crystal	symmetry	case	theory	remark	isotropic ¹⁷O hyperfine coupling a [MHz]	axial ¹⁷O hyperfine coupling b (A∥ = a + 2b) [MHz]	quadrupole coupling eQVzz/h of ¹⁷O [MHz]	net spin on the atom (in its Voronoi cell) [electrons]
monoclinic HfO2	-	tungsten–silicon complex (WHf–SiHf), charge -2, spin 1, about C1 symmetry, nucleus: O with 3 Hf at 2.04 to 2.15 Å, 2.76 Å from the atom with the most spin	DD-PBE0 on HSE06 geometries	may be spin-contaminated	-19.2	-2.52	1.90	0.055
alpha-Al2O3	R-3c	Ge on Al's site next to Ge on Al's site, charge -1, spin 1/2, about C1 symmetry, nucleus: O with 3 Al at 1.83 to 1.94 Å and 1 Ge at 2.05 Å, 2.05 Å from the atom with the most spin	DD-PBE0 on HSE06 geometries	this charge is never the stable one	-135	-20.8	2.41	0.126